[r²SCAN+rVV10] α-cristobalite SiO₂(101) at 4.9 OCH₃/nm², etch step (*O)3Si(OCH3) + HCl(g) → (*O)3SiCl + CH3OH(g) (HCl replacing OCH3), 1.63 nm² supercell (remark: so low a frequency is only rough): lower bound on the transition state's imaginary frequency = 60 cm-1